Cd2Zn2S3Te (Pm, no. 6), neutral vacant sulfur site (VS) (site 1 of 3), 32-atom cell by HSE12 => calculated max. energy gap near EF 2.486 eV, calculated HOMO-LUMO gap 2.486 eV